Crystal & Space group & Case & Functional & Theoretical band gap [eV] \\
\hline
AgP$_{2}$ & P2$_{1}$/c & +4.5% [001]/[010] shear strain & PBE0 & 1.93 \\